Simulation summary

crystal  case  theory  remark  result
amorphous Si3N4 with 4.3 NH2 and 4.3 NH per 100 Å² of surface  reaction [C5H7O2]* + Ru(tmm)(CO)3 → [C5H7O2]Ru(tmm)(CO)2* + CO (Ru(tmm)(CO)3 = tricarbonyl(trimethylenemethane)ruthenium) at a full inhibitor layer of acetylacetone (enol) (bound by Hacac + NH2* → C5H7O2* + NH3; 3.4 per nm²), less one molecule per cell,, A = 1.16 nm² per cell  r²SCAN+rVV10  not checked against measurements; an unconfirmed saddle; its edge-sharing tetrahedra may be unusually reactive; one patch of a glass that a learned potential made; the slab has a lower form  transition-state energy (relative to the separated reactants) 1.19 eV; activation barrier (from the adsorbed state) 1.85 eV
clean Ru(0001)  reaction Ru(tmm)(CO)3 → Ru(tmm)(CO)2* + CO* (Ru(tmm)(CO)3 = tricarbonyl(trimethylenemethane)ruthenium) at a full inhibitor layer of C6H6 (bound by C6H6 → C6H6*; 2.5 per nm²), A = 1.57 nm² per cell  rev-vdW-DF2//r²SCAN+rVV10  not checked against measurements; includes a rearrangement of the surface; the inhibitors move aside, over an unknown barrier; the top may be a constrained point on the way into the layer  transition-state energy (relative to the separated reactants) 1.21 eV; shift of the transition-state energy by the inhibitor (inhibited less uninhibited surface, each at its best site) 4.55 eV
OH-terminated amorphous HfO2 (6.7 OH nm⁻²)  reaction [C4H9S]* + Hf(MeCp)2Me2 → Me* + [C4H9S]Hf(MeCp)2Me (Hf(MeCp)2Me2 = dimethylbis(methylcyclopentadienyl)hafnium) at a full inhibitor layer of butanethiol (bound by BuSH + OH* → C4H9S* + H2O; 3.3 per nm²), less one molecule per cell,, A = 1.19 nm² per cell  ωB97M-V//r²SCAN+rVV10  not checked against measurements; one patch of a glass that a learned potential made  transition-state energy (relative to the separated reactants) 0.17 eV; activation barrier (from the adsorbed state) 1.18 eV; reaction energy (from the separated reactants to the adsorbed products) 0.12 eV; reaction energy (from the separated reactants to the separated products) 1.65 eV
amorphous MoO3 with 4.1 OH/nm² (model of the native oxide on Mo)  reaction O-H* + MoO2Cl2 → O-MoO2Cl* + HCl at a full inhibitor layer of butanethiol (bound by BuSH + OH* → C4H9S* + H2O; 4.1 per nm²), less one molecule per cell,, A = 1.46 nm² per cell  optB88-vdW//r²SCAN+rVV10  not checked against measurements; one patch of a glass that a learned potential made  transition-state energy (relative to the separated reactants) -0.23 eV; activation barrier (from the adsorbed state) 0.84 eV; shift of the transition-state energy by the inhibitor (inhibited less uninhibited surface, each at its best site) -0.23 eV; reaction energy (from the separated reactants to the adsorbed products) -0.23 eV; reaction energy (from the separated reactants to the separated products) 0.10 eV
clean W(110)  reaction [C5H7O2]* + Hf(MeCp)2Me(OMe) → Me* + [C5H7O2]Hf(MeCp)2(OMe)* (Hf(MeCp)2Me(OMe) = methoxo(methyl)bis(methylcyclopentadienyl)hafnium) at a full inhibitor layer of acetylacetone (enol) (bound by Hacac → C5H7O2* + ½ H2; 2.7 per nm²), A = 1.48 nm² per cell  rev-vdW-DF2//r²SCAN+rVV10  not checked against measurements; an unconfirmed saddle  transition-state energy (relative to the separated reactants) 2.25 eV; activation barrier (from the adsorbed state) 2.93 eV
phosphorus-doped oxide (PSG) with 1 P per 8 Si (Si32P4O74 cell)  reaction P-O + H2 → P-H + H-O of one molecule with one P-O bond, scission of a representative 1.59 Å bond, with 4 O around the attacked phosphorus and 2 P subtending 133° at the leaving oxygen  r²SCAN+rVV10  barely checked against measurements; the glass is a bond-switching model; probably about 0.2 eV too low, to judge by coupled cluster on molecules; the highest of 2 saddles; the H passes by way of another atom; a higher saddle may lie on the way  transition-state energy (relative to the free gas and the empty glass) 2.35 eV; activation barrier (from the molecule's lowest state beside the bond) 2.44 eV
amorphous SiO2 with 4.1 OH per nm²  reaction O-H* + MoCl5 → O-MoCl4* + HCl at a full inhibitor layer of pivalic acid (bound by tBuCOOH + OH* → C5H9O2* + H2O; 2.8 per nm²), less one molecule per cell,, 1.45 nm² cell  rev-vdW-DF2//r²SCAN+rVV10  not checked against measurements; one patch of a glass that a learned potential made; the slab has a lower form  transition-state energy (relative to the separated reactants) 0.18 eV; activation barrier (from the adsorbed state) 1.05 eV; shift of the transition-state energy by the inhibitor (inhibited less uninhibited surface, each at its best site) 0.49 eV; reaction energy (from the separated reactants to the adsorbed products) -0.20 eV; reaction energy (from the separated reactants to the separated products) 0.07 eV
BPSG (Si28B6P4O75 model, Si:B:P = 14:3:2)  reaction P-O + H2O → P-OH + H-O of one molecule with one P-O bond, at one 1.57 Å bond chosen for a low-energy saddle point, where the P under attack has 4 O neighbours and the leaving O has 1 P and 1 Si, its other bond lying at 128° to this one  PBE0-D3(BJ) on r²SCAN+rVV10 geometries  barely checked against measurements; the glass is a bond-switching model; probably about 0.2 eV too low, to judge by coupled cluster on molecules; the highest of 2 saddles; the H passes by way of another atom; a higher saddle may lie on the way  transition-state energy (relative to the free gas and the empty glass) 0.88 eV; activation barrier (from the molecule's lowest state beside the bond) 1.34 eV
TiN (100), bare  reaction MoCp2H2 → MoH2(C5H5)* + C5H5* (MoCp2H2 = bis(cyclopentadienyl)dihydridomolybdenum) at a full inhibitor layer of acetylacetone (enol) (bound by Hacac → C5H7O2* + ½ H2; 3.4 per nm²), less one molecule per cell,, A = 1.78 nm² per cell  optB88-vdW//r²SCAN+rVV10  not checked against measurements; a structure isn't fully relaxed; from a constrained structure, not a true saddle; its electronic state is in doubt  transition-state energy (relative to the separated reactants) 3.14 eV; activation barrier (from the adsorbed state) 3.79 eV; shift of the transition-state energy by the inhibitor (inhibited less uninhibited surface, each at its best site) 5.09 eV
amorphous Al2O3 with 7.2 OH per nm²  reaction O-H* + Hf(NMe2)4 → O-Hf(NMe2)3* + HNMe2 (Hf(NMe2)4 = tetrakis(dimethylamido)hafnium) at a full inhibitor layer of acetic acid (bound by AcOH + OH* → C2H3O2* + H2O; 5.4 per nm²), less one molecule per cell,, 1.11 nm² cell  optB88-vdW//r²SCAN+rVV10  not checked against measurements; from a constrained structure, not a true saddle; one patch of a glass that a learned potential made; the reference layer relaxed to a lower form; the slab has a lower form  transition-state energy (relative to the separated reactants) 1.04 eV; activation barrier (from the adsorbed state) 2.25 eV
fluorosilicate glass (SiOF) with 7 atomic percent fluorine (model composition Si36F8O68)  reaction Si-O + NH3 → Si-NH2 + H-O of one molecule with one Si-O bond, breaking one 1.63 Å bond picked so that both TS and product lie low in energy, where the target Si has 4 bonds to O and the outgoing O has 2 to Si meeting at 123°  rev-vdW-DF2 on r²SCAN+rVV10 geometries  barely checked against measurements; the glass is a bond-switching model; probably about 0.2 eV too low, to judge by coupled cluster on molecules  transition-state energy (relative to the free gas and the empty glass) 0.28 eV
bare Cu(111)  reaction CoCp2 → C10H9Co* + H* (by C-H scission; CoCp2 = bis(cyclopentadienyl)cobalt) at a full inhibitor layer of aniline (bound by aniline → C6H6N* + ½ H2; 5.4 per nm²), less one molecule per cell,, 1.48 nm² cell  optB88-vdW//r²SCAN+rVV10  not checked against measurements; a higher saddle may lie on the way; an unconfirmed saddle  transition-state energy (relative to the separated reactants) 2.72 eV; activation barrier (from the adsorbed state) 3.68 eV; shift of the transition-state energy by the inhibitor (inhibited less uninhibited surface, each at its best site) 2.71 eV
clean Mo(110)  reaction GaCl3 → GaCl2* + Cl* at a full inhibitor layer of (dimethylamino)trimethylsilane (bound by SiMe3(NMe2) → SiC5H14N* + ½ H2; 2.0 per nm²), A = 1.54 nm² per cell  optB88-vdW//r²SCAN+rVV10  not checked against measurements; a lower path may exist; the inhibitors move aside, over an unknown barrier; the top may be a constrained point on the way into the layer  transition-state energy (relative to the separated reactants) -0.25 eV
amorphous Si2N2O  reaction Si-N + NH3 → Si-NH2 + H-N of one molecule with one Si-N bond, at one 1.87 Å bond picked for a low product, with the attacked Si bonded to 1 O and 3 N, and the leaving N to 3 Si at angles of 89° and 153° to the bond  rev-vdW-DF2 on r²SCAN+rVV10 geometries  barely checked against measurements; a learned potential made the glass; probably about 0.2 eV too low, to judge by coupled cluster on molecules; the highest of 2 saddles  transition-state energy (relative to the free gas and the empty glass) 0.65 eV; activation barrier (from the molecule's lowest state beside the bond) 1.01 eV
clean (001) surface of C54-type TiSi2  reaction MoCp2H2 → MoH(C5H5)2* + H* (MoCp2H2 = bis(cyclopentadienyl)dihydridomolybdenum), A = 1.57 nm² per cell  RPBE//r²SCAN+rVV10  r2SCAN+rVV10 missed its lab check on barriers; a higher saddle may lie on the way; the slab has a lower form  transition-state energy (relative to the separated reactants) -0.10 eV
hydrogenated silicon nitride glass (SiN:H, H atomic fraction 20%) represented by Si44N62H26  reaction Si-H + H2O → Si-OH + H2 of one molecule with one Si-H bond, one typical 1.48 Å bond, first coordination shell of the target Si: 1 × H at 1.48 Å and 3 × N at 1.74, 1.75, 1.78 Å, leaving H 1-fold coordinated by Si  PBE0-D3(BJ) on r²SCAN+rVV10 geometries  barely checked against measurements; the glass is a bond-switching model; probably about 0.2 eV too low, to judge by coupled cluster on molecules  transition-state energy (relative to the free gas and the empty glass) 1.52 eV; activation barrier (from the molecule's lowest state beside the bond) 2.18 eV
glassy HfF4  ligand transfer F* + BCl3 → Cl* + BFCl2, which hands Cl to a top Hf atom (originally bonded to 6 F), surface area of 1.39 nm² per cell  RPBE//r²SCAN+rVV10  r2SCAN+rVV10 missed its lab check on barriers; a lower path may exist; much of the barrier may be the way back from a partly reacted state; one site of one small amorphous model; this method's largest rise lies between other states  transition-state energy (relative to the separated reactants) 0.66 eV; reverse barrier (from the adsorbed products) 0.25 eV; overall barrier (largest rise from any state to a later one, desorption included) 0.70 eV
CaMgSi2O6 glass  reaction Ca-O + H2O → Ca-OH + H-O of one molecule with one Ca-O bond, at one 2.45 Å bond picked for a low transition state and for a low product, with the attacked Ca bonded to 5 O, and the leaving O to 1 Si, 1 Mg and 1 Ca at angles of 98° and 137° to the bond  PBE0-D3(BJ) on r²SCAN+rVV10 geometries  barely checked against measurements; a learned potential made the glass; other bonds change too; probably about 0.2 eV too low, to judge by coupled cluster on molecules; the search is unsure in glasses with a metal  transition-state energy (relative to the free gas and the empty glass) -0.47 eV; activation barrier (from the molecule's lowest state beside the bond) 0.31 eV
amorphous SiO2 (OH/Si = 1/6, modeled as Si36O75H6)  reaction Si-OH + H2 → Si-H + H2O of one molecule with one Si-OH bond, at one 1.62 Å bond selected for a low transition-state energy, attacked Si coordinated by 4 O, leaving O by 1 H and 1 Si, Si–O–H angle 114°  r²SCAN+rVV10  barely checked against measurements; the glass is a bond-switching model; probably about 0.2 eV too low, to judge by coupled cluster on molecules; the highest of 2 saddles  transition-state energy (relative to the free gas and the empty glass) 2.20 eV; activation barrier (from the molecule's lowest state beside the bond) 2.33 eV
dimerized Si(100)-(2×1) surface saturated with one H atom per dimer atom  reaction Si-H* + MoCl5 → Si-MoCl4* + HCl at a full inhibitor layer of butylphosphonic acid (bound by BuPO3H2 + H* → PC4H10O3* + H2; 5.1 per nm²), A = 1.18 nm² per cell  rev-vdW-DF2//r²SCAN+rVV10  not checked against measurements; a surface atom is drawn up, over an unknown barrier; from a constrained structure, not a true saddle; its electronic state is in doubt; other bonds change too  transition-state energy (relative to the separated reactants) 3.41 eV; activation barrier (from the adsorbed state) 3.99 eV; shift of the transition-state energy by the inhibitor (inhibited less uninhibited surface, each at its best site) 3.39 eV
hydroxylated (-111) surface of monoclinic ZrO2, with 4.5 bridging OH groups per nm²  reaction O-H* + HfCl4 → O-HfCl3* + HCl at a full inhibitor layer of butanethiol (bound by BuSH + OH* → C4H9S* + H2O; 3.0 per nm²), less one molecule per cell,, A = 1.33 nm² per cell  r²SCAN+rVV10  not checked against measurements; from a constrained structure, not a true saddle; the products lie above the transition state  transition-state energy (relative to the separated reactants) -1.98 eV; shift of the transition-state energy by the inhibitor (inhibited less uninhibited surface, each at its best site) 0.39 eV
OH-terminated amorphous Ta2O5 (4.7 OH nm⁻²)  reaction O-H* + MoCl5 → O-MoCl4* + HCl, A = 1.27 nm² per cell  HSE06-D3(BJ)//r²SCAN+rVV10  r2SCAN+rVV10 missed its lab check on barriers; a higher saddle may lie on the way; one patch of a glass that a learned potential made; other bonds change too; the slab has a lower form  transition-state energy (relative to the separated reactants) -2.45 eV
hydrogenated amorphous silicon, with 10% H (modelled as H12Si108)  reaction Si-Si + H2O → Si-OH + H-Si of one molecule with one Si-Si bond, at one 2.34 Å bond picked as typical, with the attacked Si bonded to 4 Si, and the leaving Si to 4 Si at angles of 106°, 106° and 109° to the bond  PBE0-D3(BJ) on r²SCAN+rVV10 geometries  barely checked against measurements; a learned potential made the glass; other bonds change too; some cells of the glass have a lower form; probably about 0.2 eV too low, to judge by coupled cluster on molecules; the highest of 2 saddles; a higher saddle may lie on the way  transition-state energy (relative to the free gas and the empty glass) 2.05 eV
amorphous hydrogenated silicon carbonitride (a-SiCN:H) containing 39 at.% hydrogen (Si36N22C28H54 model)  reaction Si-CH3 + HF → Si-F + CH4 of one molecule with one Si-CH3 bond, for one 1.87 Å Si–C bond selected for low transition-state energy, attacked Si coordinated by 2 N and 2 C, leaving C by 3 H and 1 Si, at 110°, 111° and 113° to the breaking bond  PBE0-D3(BJ) on r²SCAN+rVV10 geometries  barely checked against measurements; the glass is a bond-switching model; other bonds change too; probably about 0.2 eV too low, to judge by coupled cluster on molecules  transition-state energy (relative to the free gas and the empty glass) 1.18 eV; activation barrier (from the molecule's lowest state beside the bond) 1.85 eV
amorphous SiOCN containing 11 atomic percent hydrogen (modeled as Si40O40N18C10H14)  reaction Si-C + H2 → Si-H + H-C of one molecule with one Si-C bond, for cleavage of one typical 1.84 Å bond between the Si under attack (bound to 1 O, 2 N, 1 C) and the departing C (bound to 2 H, 2 Si, at 106°, 113° and 114° to that bond)  r²SCAN+rVV10  barely checked against measurements; the glass is a bond-switching model; other bonds change too; probably about 0.2 eV too low, to judge by coupled cluster on molecules  transition-state energy (relative to the free gas and the empty glass) 3.24 eV; activation barrier (from the molecule's lowest state beside the bond) 3.36 eV
amorphous Zn2SiO4  reaction Si-O + H2O → Si-OH + H-O of one molecule with one Si-O bond, at one 1.65 Å bond picked as typical, with the attacked Si bonded to 4 O, and the leaving O to 1 Si and 2 Zn at angles of 117° and 134° to the bond  PBE0-D3(BJ) on r²SCAN+rVV10 geometries  barely checked against measurements; a learned potential made the glass; other bonds change too; probably about 0.2 eV too low, to judge by coupled cluster on molecules; the search is unsure in glasses with a metal; the highest of 2 saddles  transition-state energy (relative to the free gas and the empty glass) 1.73 eV
silicon-rich a-SiN:H ([H] = 13 at.%, cell composition Si52N56H16)  reaction Si-N + H2O → Si-OH + H-N of one molecule with one Si-N bond, one site selected for a low TS, d(Si–N) = 1.78 Å, neighbors: 3 N + 1 Si (attacked Si), 3 Si (leaving N), ∠Si–N–Si = 103°, 113° from this bond  r²SCAN on r²SCAN+rVV10 geometries  barely checked against measurements; the glass is a bond-switching model; probably about 0.2 eV too low, to judge by coupled cluster on molecules  transition-state energy (relative to the free gas and the empty glass) 0.02 eV; activation barrier (from the molecule's lowest state beside the bond) 0.42 eV
bare Pt(111)  reaction [C2H5O]* + Ru(tmm)(CO)3 → [C2H5O]Ru(tmm)(CO)2* + CO (Ru(tmm)(CO)3 = tricarbonyl(trimethylenemethane)ruthenium) at a full inhibitor layer of ethanol (bound by EtOH → C2H5O* + ½ H2; 4.2 per nm²), 1.67 nm² cell  rev-vdW-DF2//r²SCAN+rVV10  not checked against measurements; an unconfirmed saddle; the reference layer relaxed to a lower form  transition-state energy (relative to the separated reactants) 1.29 eV; activation barrier (from the adsorbed state) 1.67 eV